Computed values

DFT-r2SCAN predicts that rhombohedral ordered Hg0.8Zn0.2Se (R-3m) has a calculated bandgap energy of 0.00 eV. evGW0@r2SCAN gives NaLiGeTeO6 (R3) (+1% biaxial strain in the (0001) plane) a calculated bandgap energy of 6.35 eV.